RuI2⁺ formation from gas-phase RuOI2 (e⁻ + RuOI2 → RuI2⁺ + O + 2e⁻) was studied in r2SCAN-D4//ωB97X-D3(BJ) (remark: not checked against measurements; a ground state's spin is unsure), where its thermochemical reaction threshold ΔE(0 K) equals 13.27 eV.
the gas-phase ion-pair formation e⁻ + HfCp(NH2) → Hf(NH2)⁺ + Cp⁻ + e⁻ was studied in r2SCAN-D4//ωB97X-D3(BJ) (remark: not checked against measurements), where its thermochemical reaction threshold ΔE(0 K) equals 8.84 eV.